First-principles data

* Sb1 Se2 Sn1 Y4 in #10: DFT-r2SCAN elastic Debye temperature 295.4 K
* Al1 Mo4 W1 in #2: DFT-r2SCAN elastic Debye temperature 441.6 K